{"compound": "PdAgZnIn", "space_group": "F-43m", "method": "GGA-PBEsol", "cell volume per atom [Å³ per atom]": 16.3}
{"compound": "LiCd2GaS4", "space_group": "I-4, #82", "method": "GGA-PBEsol", "bulk modulus K [GPa]": 53}
{"compound": "SC16 gallium arsenide", "method": "r²SCAN", "a-axis length [angstrom]": 6.961, "ρ [g cm⁻³]": 5.696, "mean nearest-neighbour (NN) spacing [angstrom]": 2.413, "minimum distance from As to its nearest neighbors [angstrom]": 2.413, "distance from As to its farthest first-shell neighbor [angstrom]": 2.512, "lab value": "GaAs (zincblende, F-43m): density 5.316 g/cm³ (300 K)"}
{"compound": "CrMnCo4Al2", "space_group": "P4/mmm", "method": "SevenNet-l3i5 (machine-learned potential)", "lowest zone-centre optic mode frequency (negative when imaginary) [cm-1]": 87.05}
{"compound": "Ta2Nb5", "space_group": "I4/mmm, #139", "method": "PET-MAD-S 1.6 (machine-learned potential)", "G_VRH [GPa]": 14.61, "isotropic Young's modulus in the Voigt–Reuss–Hill (VRH) scheme [GPa]": 42.02, "elastic stiffness constant C11 [GPa]": 144.4, "elastic stiffness constant C12 [GPa]": 97.74, "elastic stiffness constant C13 [GPa]": 98.43, "elastic stiffness constant C33 [GPa]": 141.8}
{"compound": "WSiSe", "space_group": "P4/nmm, #129", "method": "HSE", "calculated energy gap [eV]": 0.00}
{"compound": "Ni3AuIn5Sn3", "space_group": "Cm, #8", "method": "r²SCAN", "cell volume per atom [Å³ per atom]": 20.6}
{"compound": "PbMoF6", "space_group": "I4/m, #87", "method": "MACE-MPA-0 (machine-learned potential)", "remark": "doubtful", "cell volume per atom [Å³ per atom]": 23.0}
{"compound": "half-Heusler ScNiSb", "space_group": "F-43m, #216", "method": "r²SCAN", "bulk modulus K [GPa]": 112}
{"compound": "La2SnCl2", "space_group": "R-3m, #166", "method": "optPBE-vdW", "remark": "doubtful: the gap is so narrow that the bands may be inverted", "direction-averaged hole mass mh (harmonic mean) [m_0]": 0.685}
{"compound": "CsLiZrF6", "space_group": "P312, #149", "method": "HSE", "calculated energy gap [eV]": 9.19}
{"compound": "Ru3Ga", "space_group": "Fm-3m, #225", "method": "r²SCAN", "ρ [g cm⁻³]": 11.03, "mean nearest-neighbour (NN) spacing [angstrom]": 2.632, "a-axis length [angstrom]": 6.078, "mean distance d_avg of the 8 nearest atoms from the Ru site [angstrom]": 2.632}
{"compound": "Ag2MgSiO4", "space_group": "I-4, #82", "method": "r²SCAN", "conduction-band effective mass [m_0]": 0.39}
{"compound": "Co2Al3", "space_group": "I4/mmm, #139", "method": "GGA-PBEsol", "cell volume per atom [Å³ per atom]": 12.1}
{"compound": "Nb2TaAu2", "space_group": "I4/mmm, #139", "system": "with the lattice vectors of Nb2VAu2", "method": "GGA-PBEsol", "elastic stiffness constant C33 [GPa]": 340.0, "elastic stiffness constant C44 [GPa]": 98.39, "ν (Hill average)": 0.353, "polycrystalline longitudinal sound velocity [km s⁻¹]": 4.845, "transverse sound velocity vt of the polycrystalline aggregate [km s⁻¹]": 2.308, "Debye temperature from elastic constants [K]": 304.3}
{"compound": "Y3C2", "space_group": "R-3m", "method": "r²SCAN", "ρ [g cm⁻³]": 4.496, "mean nearest-neighbour (NN) spacing [angstrom]": 2.434, "a-axis length [angstrom]": 3.631, "cell parameter along the c axis [angstrom]": 28.22, "mean distance d_avg of the 6 nearest atoms from the C site [angstrom]": 2.510}
{"compound": "Rb4CdZnSn2", "space_group": "C2/m, #12", "method": "GGA-PBEsol", "bulk modulus K [GPa]": 14}
{"compound": "MnFe3Co3", "space_group": "Fmm2, #42", "system": "ε_[010] = -1.2%, uniaxial", "method": "r²SCAN", "a-axis length [angstrom]": 2.872, "length of lattice vector b [angstrom]": 4.011, "cell parameter along the c axis [angstrom]": 28.14, "ρ [g cm⁻³]": 8.179, "mean nearest-neighbour (NN) spacing [angstrom]": 2.448, "minimum distance from Co to its nearest neighbors [angstrom]": 2.436}
{"compound": "KYS2", "space_group": "P63/mmc, #194", "method": "r²SCAN", "conduction-band effective mass [m_0]": 0.60}
{"compound": "CaCo5", "space_group": "P6/mmm, #191", "method": "r²SCAN", "a-axis length [angstrom]": 5.044, "cell parameter along the c axis [angstrom]": 3.825, "ρ [g cm⁻³]": 6.595, "mean nearest-neighbour (NN) spacing [angstrom]": 2.488}
{"compound": "Sn2Si5C6Ge", "space_group": "R3m", "system": "at 2.5 GPa", "method": "GFN1-xTB (tight binding)", "cell volume per atom [Å³ per atom]": 12.8}
{"compound": "Hf3TiC2O2", "space_group": "P-3m1, #164", "method": "SCAN+rVV10", "calculated energy gap [eV]": 0.00}
{"compound": "ZrTiSnS6", "space_group": "P3m1", "method": "LDA", "conduction-band effective mass [m_0]": 0.68}
{"compound": "Ge3SSe5", "space_group": "P31m, #157", "method": "LDA", "cell volume per atom [Å³ per atom]": 20.9}